DFT results

We ran PET-OMAD-S+D3(BJ) (machine-learned potential) on Sc2Bi2Sb2Se9 (Cm) and found that its GH is 23.12 GPa, its Hill Young's modulus EH is 58.61 GPa and its Poisson's ratio from the Hill-averaged bulk and shear moduli is 0.267. We ran v2-sregTM on ZrV2C (Cmcm) (under biaxial strain of -2.4% in the (010) plane) and found that its DOS within ~0.2 eV of EF is 0.740 states/eV per atom. We ran AM05 on Zr2CoNi3Ge3 (Amm2) and found that its DOS within ~0.2 eV of EF is 0.688 states/eV per atom. When ScAlTa2O8 (P2) is calculated with HSE06+BSE, the lowest direct exciton binding energy is 0.693 eV, the EX (lowest bright state) is 4.852 eV, the R at 589 nm is 14.66 % and the real part of the complex refractive index at 589 nm is 2.241.